First-principles data

[HSE06 ΔSCF] SiO2 on Si(111), Si atom (bonded to 1 H at 1.71 Å and 4 Si at 2.35 to 2.54 Å; bonded to the added H; 3.6 Å into the Si from the interface) at interstitial H (charge -1; 3.0 Å into the Si from the interface) in a stack (remark: atoms' shifts narrowly missed their lab check; one small model of the interface; the frozen core made Si's shifts 12% too large in test molecules): Si 2p core-level shift relative to the mean binding energy inside defect-free Si = -0.40 eV
[HSE06 ΔSCF on r2SCAN geometries] diamond cubic Si (space group Fd-3m), Ge on Si's site next to interstitial H, charge -1, atom: Si with 1 H at 1.64 Å, 3 Si at 2.34 Å and 1 Ge at 2.58 Å, 1.6 Å from the defect (remark: such values missed their lab check; one k-point can split like atoms by about 0.3 eV; the frozen core may make Si's shifts 10 to 20% too large; it gave Si-H's shift the wrong sign): ΔEB(Si 2p) relative to the perfect crystal = -0.47 eV